Calculated properties

| Formula | Space group | Theory | High-frequency dielectric constant (HSE06) |
|---|---|---|---|
| TaBiOF6 | Cmme | HSE06, on the structure from r2SCAN | 2.82 |
| Na13Mg4(CO3)8Cl5 | F23 | HSE06, on the structure from r2SCAN | 2.35 |
| Ag2ThP2 | P-3m1 | HSE06, on the structure from r2SCAN | 13.50 |
| ZnB2O4 | Ibam | HSE06, on the structure from r2SCAN+rVV10 | 2.78 |
| CaNa2SiO4 | P213 | HSE06, on the structure from r2SCAN | 2.58 |
| Ba3Ti3O6(BO3)2 | P-62m | HSE06, on the structure from r2SCAN | 4.21 |
| LuRbF4 | Cmcm | HSE06, on the structure from r2SCAN | 1.91 |
| NaLuMgCN2F4 | Pnma | HSE06, on the structure from r2SCAN | 2.35 |